Simulation summary

compound & symmetry & case & theory & remark & result \\
\hline
baddeleyite-type HfO$_{2}$ & - & W interstitial, μ$_{tot}$(q = +6) = 0 μB, μ$_{tot}$(q = +5) = 1 μB & r2SCAN meta-GGA & an unsure charge correction; this method missed its lab check & transition level above valence band (+6/+5) 0.36 eV; transition level below conduction band (+6/+5) 4.23 eV \\
diamond cubic Si & Fd-3m & Pt on Si's site next to interstitial O, net spin 1 μB at charge +1 and 0 μB at charge 0 & HISS & this method missed its lab check & transition level above valence band (+1/0) 0.19 eV; transition level below conduction band (+1/0) 1.24 eV \\